Task: estimate the r²SCAN+rVV10 result for the ligand transfer F* + Hhfac → hfac* + HF, which hands hfac to the added Ga atom (originally bonded to 6 F) on GaF₃(011̄2) surface with one added formula unit of GaF₃ (simulation cell with a 2.01 nm² cross-section parallel to the surface) (remark: a surface atom is also pulled from its site).
Answer: equilibrium length of the newly formed O-Ga bond in the optimized product structure 1.90 angstrom